DFT results

NiCrS2 in No. 160 by r2SCAN meta-GGA → net moment 0.52 μB/atom
SrP4O11 in No. 1 by r2SCAN meta-GGA → net moment 0.00 μB/atom
Ag2BaPbSe4 in No. 23 by r2SCAN meta-GGA → net moment 0.00 μB/atom
YbU2ON2 in No. 139 by r2SCAN meta-GGA → net moment 0.00 μB/atom
La2HgThO6 in R-3m by HSE06 hybrid DFT → net moment 0.00 μB/atom
In2AlClF4 in P2 by r2SCAN+rVV10 → net moment 0.00 μB/atom
Pd2AgTe in No. 225 by r2SCAN+rVV10 → net moment 0.00 μB/atom
Mg2PtSi in No. 194 by r2SCAN+rVV10 → net moment 0.00 μB/atom
KFe2O4 in No. 2 by r2SCAN+U+rVV10 → net moment 0.00 μB/atom
Cs2Rh3Te4 in No. 69 by DFT (PBE) → net moment 0.00 μB/atom
CsKMnFe4O9 in Cmcm by r2SCAN+U → net moment 0.00 μB/atom
Gd4ZnAl in No. 97 by DFT (PBE) → net moment 5.46 μB/atom
ordered AgTe0.5S1.5 in No. 9 by DFT (PBE) → net moment 0.00 μB/atom
Rb2NiPdF6 in No. 123 by r2SCAN+U → net moment 0.00 μB/atom
TiTc2O6 in No. 14 by r2SCAN meta-GGA → net moment 0.00 μB/atom
K4Sb2S7 in No. 42 by r2SCAN+rVV10 → net moment 0.00 μB/atom
LiCaOF in No. 129 by r2SCAN meta-GGA → net moment 0.00 μB/atom
K2NiMnCl6 in No. 127 by r2SCAN+U+rVV10 → net moment 0.00 μB/atom
Fe2(OH)3Cl in No. 6 by r2SCAN+rVV10 → net moment 0.89 μB/atom
FeO in No. 223 by r2SCAN+U → net moment 0.00 μB/atom
Hf2NbN2 in No. 139 by DFT (PBE) → net moment 0.00 μB/atom
SiN in No. 36 by DFT (PBE) → net moment 0.00 μB/atom
BeAl2O4 in No. 122 by r2SCAN meta-GGA → net moment 0.00 μB/atom
Lu2PtSn in No. 225 by DFT (PBE) → net moment 0.00 μB/atom
MgAl2SbSe4 in No. 164 by r2SCAN+rVV10 → net moment 0.00 μB/atom
Cs2NbVBr6 in No. 51 by r2SCAN+U+rVV10 → net moment 0.00 μB/atom
Ca3S2Br2 in No. 166 by r2SCAN+rVV10 → net moment 0.00 μB/atom
K2Mg2BiSb in No. 99 by DFT (PBE) → net moment 0.00 μB/atom
Np3Rh3Ga8 in No. 44 by r2SCAN meta-GGA → net moment 0.00 μB/atom
MgTi2B6 in No. 166 by DFT (PBE) → net moment 0.00 μB/atom
CoScF6 in No. 5 by r2SCAN+U → net moment 0.00 μB/atom
Rb3MnH5 in I4/mcm by r2SCAN meta-GGA → net moment 0.00 μB/atom